Task: estimate the PBEsol ΔSCF on r2SCAN+rVV10 geometries result for a Ga atom (in C4H10Ga; bonded to 2 C, and to 2 O of the surface) of the adsorbed product of the step O-H* + GaEt3 → O-GaEt2* + C2H6 on hydroxylated m-HfO2(-111) with terminal and bridging OH coverages of 2.3 and 2.3 nm⁻² (coverage 0.76 per nm²) (remark: its lab check passed, but had no case like this; its calibration, in a metal, may not carry over; the product may have lower forms).
Answer: Ga 2p3/2 BE (vs. E_vac of the adsorbate-free surface, one-point calibration to experiment) 1121.63 eV

Task: estimate the rev-vdW-DF2 result for an ordered monolayer of the carboxylic acid C12H24O2 (R-COOH → RCOO* + ½ H2, R = undecyl) on unmodified tungsten (110) (4.04 molecules per nm², 2 per cell) (remark: a carboxylate has bent over, and binds through its carbon too).
Answer: average number of bonds to the surface 4 per molecule and average C(molecule)–W(surface) bond distance 2.42 angstrom

Task: estimate the transition-state theory on r2SCAN+rVV10 result for the reaction Si-H + NH3 → Si-NH2 + H2 of one molecule with one Si-H bond in Si-rich a-SiN:H with 13 at.% H (Si52N56H16 model) (at one 1.48 Å bond picked as typical, with the attacked Si bonded to H at 1.48, N at 1.75, N at 1.77 and Si at 2.41 Å, and the leaving H to 1 Si) (remark: not checked against measurements; the glass is a bond-switching model; other bonds change too; no tunnelling or back reaction).
Answer: log10 of the reaction rate per bond in s⁻¹ at 400 °C, in equilibrium with the gas at 1 bar -6.1 and log10 of the reaction rate per bond in s⁻¹ at 900 °C, in equilibrium with the gas at 1 bar -1.2

Q: What does HSE06+D3(BJ) give for an S vacancy with added F near the interface of amorphous HfO2 on monolayer WS2 (1.5 Å into the monolayer WS2 from interface 1) (remark: one site in one model; includes a wider rearrangement of the stack; its depth differs with its charge; not checked against measurements)?
A: The binding energy Eb referenced to an isolated F atom, positive for a bound state, with the defect charge unchanged at -2 is 4.14 eV and the Eb (>0 bound, free F atom reference) with EF at the CBM of ML WS2 is 4.05 eV.

Q: What does rev-vdW-DF2 give for the reaction ZrCpCl3* + H* → ZrCpCl2* + HCl* on Si-terminated ZrSi2(021) (axes c < a < b) (remark: the barrier may be too low, as DFT didn't follow the whole path)?
A: The transition-state Zr–Cl bond length for the bond being broken is 3.83 angstrom, the transition-state Cl–H distance for the bond being formed is 1.36 angstrom, the magnitude of the imaginary vibrational wavenumber at the saddle point, slab kept rigid is 40 cm^-1, the net adsorbate charge at the transition state from Bader analysis is 0.05 e and the ΔZPE‡ (forward) is -0.03 eV.

Q: What does r2SCAN+rVV10 give for a shorted capacitor of wurtzite Al0.67Sc0.33N (0001) between Rh(111) electrodes (8 cation planes thick, ordered alloy with zigzag chains of the rarer cation, fcc Rh strained to fit the film, abrupt single-domain model, polarized from bottom to top, with one N moved from the film's outermost layer into the electrode at the top interface, one per 83 Å², neutral cell, planes counted from the interface that the polarization points away from) (remark: not checked against measurements)?
A: The layer-resolved defect-induced band shift vs. EF (cation layer 1) is -0.02 eV, the layer-resolved defect-induced band shift vs. EF (cation layer 2) is -0.07 eV, the layer-resolved defect-induced band shift vs. EF (cation layer 3) is -0.13 eV, the layer-resolved defect-induced band shift vs. EF (cation layer 4) is -0.20 eV, the layer-resolved defect-induced band shift vs. EF (cation layer 5) is -0.28 eV and the layer-resolved defect-induced band shift vs. EF (cation layer 6) is -0.31 eV.

Q: What does DFT-r2SCAN give for an O atom (bonded to 4 Ga; 3.71 Å from the defect) at an O vacancy holding two H (charge 0; as two H on metals; the missing O was bonded to 3 Ga; nearest metals Ga at 2.0 Å, Ga at 2.1 Å, Ga at 2.5 Å, Ga at 3.4 Å and In at 3.5 Å) in a-In-Ga-O (cation ratio In:Ga = 1:5) (remark: such values missed their lab check; a learned potential made the glass)?
A: The electric quadrupole coupling constant C_Q of the O-17 nucleus is 3.05 MHz and the electric-field-gradient (EFG) asymmetry η is 0.35.

Q: What does HISS give for N_i in zinc blende SiC (net spin 1 μB at charge 0 and 0 μB at charge -1) (remark: this method missed its lab check)?
A: The (0/-) thermodynamic transition level above the valence band edge is 2.65 eV and the (0/-) thermodynamic transition level below the conduction band edge is 0.10 eV.

Task: estimate the DFT-HSE06 result for the Zr_Ga–V_Ga pair in monoclinic Ga2O3 (in its lowest form at each charge) (remark: not checked against measurements).
Answer: lowest eigenvalue of the elastic dipole tensor in charge state -2, with the Fermi level at the VBM (positive for lattice expansion) 2.8 eV, intermediate principal value of the elastic dipole tensor (positive = expansive) for charge state -2, Fermi level at the VBM 10.1 eV and largest elastic dipole eigenvalue at charge -2, Fermi energy at the valence-band maximum (positive if the lattice expands) 18.9 eV

Task: estimate the rev-vdW-DF2 result for the reaction CH3NCH2* → CH3NCH* + H* on Al/Cu-terminated θ-CuAl2(101) (remark: not checked against measurements).
Answer: ΔrE for separately adsorbed species 0.31 eV

Q: What does G0W0@ωB97X-D3(BJ)//ωB97X-D3(BJ) give for gaseous Ru(chd)(CO) (name: carbonyl(1,3-cyclohexadiene)ruthenium) (remark: not checked against measurements)?
A: The binding energy of occupied level 13, counted from the highest, with levels of like energy grouped is 15.5 eV, the binding energy of occupied level 14, counted from the highest, with levels of like energy grouped is 16.5 eV, the binding energy of occupied level 15, counted from the highest, with levels of like energy grouped is 17.1 eV, the binding energy of occupied level 16, counted from the highest, with levels of like energy grouped is 17.8 eV, the binding energy of occupied level 17, counted from the highest, with levels of like energy grouped is 19.7 eV and the binding energy of occupied level 18, counted from the highest, with levels of like energy grouped is 23.1 eV.

Task: estimate the DFT-HSE06 result for an N vacancy with added H near the interface of Si3N4 on the polar faces of GaN (5.1 Å into the amorphous Si3N4 from interface 1, the Ga face, (0001), of GaN against Si3N4) (remark: one site in one model; the passivant doesn't stay bonded at the defect; includes a wider rearrangement of the stack; its rebonding leaves an atom further out short of a bond; its depth differs with its charge; this method missed its lab check).
Answer: (+2/+1) charge transition level above the VBM of GaN 2.07 eV and (+1/0) charge transition level above the VBM of GaN 2.95 eV

Task: estimate the RPBE on r2SCAN+rVV10 geometries result for lone cadmium atom on a free-standing one-layer 1T-TiS2 membrane with two S vacancies, one in each face and as near each other as possible (remark: not checked against measurements; the empty opening is metastable; assumes that the spin changes freely).
Answer: through-plane migration barrier across the sheet from the landing site 1.98 eV

Q: What does r2SCAN on r2SCAN+rVV10 geometries give for an O atom (bonded to C, and to Si of the surface) of intact adsorbed acetic acid on bare Si(111), with adatoms and rest atoms (2×2) (coverage 0.65 per nm²) (remark: the real surface's full reconstruction is left out; at best metastable, as a reacted form is lower; a bond of the surface opens)?
A: The Bader charge on O in the ground state is -1.39 e, the final-state partial charge on O from Bader analysis, including the charge of the core hole is -0.83 e and the change in adsorbate Bader electron population from the ground state to the core-hole state (overestimates electron transfer) is 0.34.

Q: What does r2SCAN-D4//ωB97X-D3(BJ) give for the gas-phase formation of GaH2F and AlH2F from GaHF2 and AlH3 via ligand exchange (remark: not checked against measurements)?
A: The enthalpy of reaction at 298 K is -99.7 kJ/mol.

Q: What does LAK ΔSCF on r2SCAN geometries give for an O atom (neighbours Ga at 1.86 Å (which has 4 O), Ga at 2.04 Å (5 O), Zn at 2.14 Å (5 O), In at 2.41 Å (6 O); 2.33 Å from the defect) at an O vacancy (charge +2; the missing O was bonded to 2 Ga and 1 Zn; nearest metals Ga at 2.0 Å, Zn at 2.2 Å, Ga at 2.2 Å, Ga at 2.9 Å and Ga at 2.9 Å) in amorphous In-Ga-Zn oxide (In:Ga:Zn = 1:3:2) (remark: not checked against measurements; a learned potential made the glass; without the cell's charged background, about 0.2 eV higher per unit of positive charge)?
A: The O 1s XPS binding energy shift vs. the mean over O atoms in the defect-free film is 0.52 eV.

Q: What does HSE06 on r2SCAN+rVV10 geometries give for a free-standing (100) film of 6 cation layers cut from polar orthorhombic (Pca21) ZrO2 (polar axis c, with 2 H2O taken up on each face per 26 Å² cell) (remark: not checked against measurements; the bare film is only metastable; sensitive to the arrangement of H)?
A: The change in ionization potential relative to the bare film (from the bulk VBM, averaged over both surfaces) is -1.52 eV.

Task: estimate the r2SCAN-D4//ωB97X-D3(BJ) result for the gas-phase formation of SiH3Cl and BH2CH3 from SiH2ClCH3 and BH3 via ligand exchange (remark: not checked against measurements).
Answer: enthalpy of reaction at 298 K -6.1 kJ/mol

Q: What does r2SCAN+rVV10 give for a regular Al-O bond near the interface of amorphous Al2O3 on β-Ga2O3(-201) (1.1 Å into the amorphous Al2O3 from interface 2, total charge 0, reaction: Al-O + H2 → Al-H + H-O) (remark: one path at one site in one model; not checked against measurements)?
A: The EIS − E(site⁰) − E(H2, gas) is 0.23 eV, the ΔETS vs. neutral site + H2(g) is 1.43 eV and the ΔEFS vs. neutral site + H2(g) is 1.40 eV.

Task: estimate the DFT-r2SCAN result for vacancy-mediated migration of antimony in tetragonal Ru2Al3 [I4/mmm] (on Al's site, paired with a vacancy of Al, rich limits set by the pure elements or spontaneous vacancies, ignoring other compounds) (remark: this method missed its lab check; an upper bound; diffusion in real samples may be far faster).
Answer: activation energy of diffusion with equilibrium vacancies, Ru-rich 3.05 eV and activation energy of diffusion with equilibrium vacancies, Al-rich 4.33 eV

Q: What does RPBE on r2SCAN geometries give for solute Os atoms in orthorhombic Mo2C [Pbcn] (rich limits set by the pure elements or spontaneous vacancies, ignoring other compounds) (remark: the same calculation in r2SCAN missed its lab check)?
A: The activation energy for Mo-vacancy-mediated diffusion at equilibrium under Mo-rich conditions, referenced to the most stable site is 4.86 eV and the Q (V_Mo mechanism, equilibrium, C-rich, from the most stable site) is 4.59 eV.

Q: What does BEEF-vdW on rescaled rev-vdW-DF2 geometries give for sulfur outdiffusion at the titanium (0001) surface (1.9 S atoms/nm², from its most stable site 2.15 to 4.3 Å deep to that up to 2.15 Å deep) (remark: not checked against measurements; magnetic, but relaxed without spin)?
A: The overall energy barrier without zero-point correction is 1.58 eV.

Q: What does DFT-HSE06 give for In_Sn in rutile SnO2 [P4_2/mnm] (net spin 1 μB at charge 0 and 0 μB at charge -1) (remark: from an extrapolated curve; such values missed their lab check)?
A: The energy released on relaxing charge state 0 from the equilibrium geometry of charge state -1 to its own is 1.05 eV and the HR factor, q = 0, starting at the q = -1 geometry is 34.

Task: estimate the DD-r2SCAN result for the Mn_Ga–Li_i pair in GaN (in its lowest form at each charge) (remark: the pair may not be bound; not checked against measurements).
Answer: lowest eigenvalue of the elastic dipole tensor in charge state +2, with the Fermi level at the VBM (positive for lattice expansion) 0.6 eV, intermediate principal value of the elastic dipole tensor (positive = expansive) for charge state +2, Fermi level at the VBM 7.8 eV and largest elastic dipole eigenvalue at charge +2, Fermi energy at the valence-band maximum (positive if the lattice expands) 12.9 eV

Q: What does RPBE//rev-vdW-DF2 give for the dissociation of adsorbed H2 into 2 adsorbed H on Al/Co-terminated CoAl(110) precovered with Cl at 7.7 atoms/nm² (0.91 nm² cell) (remark: the program warned about an electronic state; the clean surface's value is doubtful; it binds differently on the clean surface)?
A: The coverage-induced shift of the transition-state energy from its clean-surface value, both relative to the gas phase is 1.29 eV.

Task: estimate the PBEsol on rescaled r2SCAN geometries result for a free-standing 0.98 nm diameter [100] nanowire of PtSi [Pnma] (28 atoms per repeat, as Pt14Si14) (remark: partly reconstructed from the ideal cut).
Answer: density of states at the Fermi level 0.242 states/(eV atom)

Task: estimate the HISS result for P_Si in orthorhombic Si2N2O [Cmc2_1] (net spin 1 μB at charge 0 and 0 μB at charge -1) (remark: one charge is never the lowest (negative U); it has rearranged away from the named sites; one vibration describes it poorly; such values missed their lab check).
Answer: HR factor, q = 0, starting at the q = -1 geometry 45, ħω_eff, charge state q = 0, along the 0/-1 configuration coordinate 58 meV, HR factor, q = -1, starting at the q = 0 geometry 62, ħω_eff, charge state q = -1, along the 0/-1 configuration coordinate 42 meV and PL FWHM (0 K, hole capture, initial charge -1) 0.55 eV

Q: What does ωB97X-D3(BJ) give for the gas-phase formation of GeH2(CH3)2 and AlH(CH3)2 from GeH3CH3 and Al(CH3)3 via ligand exchange?
A: The new Ge–C bond length in the first product is 1.95 angstrom, the first-product Mayer bond order for the newly created Ge–C bond is 1.05, the Hirshfeld charge q(Ge) in the first product is 0.32 e, the interatomic distance R(Al-H) of the newly created bond in the second product is 1.59 angstrom, the Mayer bond index for the Al-H bond formed in the second product is 0.94 and the partial atomic charge of aluminum in the second product (Hirshfeld method) is 0.55 e.

Q: What does DFT-HSE06 give for Ge substituting for Zn, with H added, near the a-HfO2/a-InGaZn4O7 interface (1.7 Å into the amorphous InGaZn4O7 from interface 1) (remark: one site in one model; not checked against measurements)?
A: The E_bind (> 0 if bound) relative to interstitial H 5.8 Å into amorphous InGaZn4O7, EF at VBM (a-InGaZn4O7) is 0.51 eV and the Eb (positive if bound) vs. interstitial H 5.8 Å into amorphous InGaZn4O7, EF at the conduction band minimum of amorphous InGaZn4O7 is 0.51 eV.

Task: estimate the optB88-vdW//rev-vdW-DF2 result for HCOOH* decomposition to COOH* and H* on the (111) face of iridium carrying 1.9 acetylacetonate groups per square nanometer (1.61 nm² cell, acac: acetylacetonate) (remark: not checked against measurements).
Answer: ΔrE for separately adsorbed species -0.79 eV

Q: What does HSE06 on r2SCAN+rVV10 geometries give for (Ca, Ti) co-doped layered hexagonal GaN with 8.33% Ca and 8.33% Ti on the cation sites, layers held flat (clamped to the wurtzite phase's (0001) plane at -2% biaxial strain, one quasi-random Ga40Ca4Ti4N48 cell) (remark: not checked against measurements)?
A: The relative energy with respect to the wurtzite film is 568.2 meV per formula unit.

Q: What does PBEsol on HSE06 geometries give for the Hf_Y–N_O pair in C-type Y2O3 (charge +1, spin 1/2, on the Y site with 6 O at a mean 2.28 Å, about C1 symmetry, nucleus: Y with 5 O at 2.21 to 2.31 Å and 1 N at 2.50 Å, 2.5 Å from the atom with the most spin)?
A: The Voronoi spin population of the atom is 0.028 electrons.